Calculated properties

Within PBEsol, the (101) surface of AgCu5Zn4 [P4/mmm] (8.6 Å film) is found to have an E_surf of 1.62 J/m^2.